According to r²SCAN, Cd4OS3 (Pmn21) (uniaxial [100] strain of -1.5%) has a calculated bandgap energy of 1.08 eV.

At the HSE06+D3 level, C8H12N4 (P-1) shows a calculated bandgap energy of 4.82 eV.